Computed values

FeTiSi (space group Ima2) / PBE / calculated band gap 0.00 eV
TiHf<sub>2</sub>N<sub>4</sub> (space group Fd-3m) / an optimally tuned hybrid with spin-orbit coupling / calculated band gap 1.48 eV
PtLi<sub>2</sub>Sb<sub>2</sub> (space group I4<sub>1</sub>/amd) / r2SCAN+rVV10 / calculated band gap 0.00 eV
Bi<sub>2</sub>CoTi<sub>4</sub> (space group I4/mcm) / PBE / calculated band gap 0.00 eV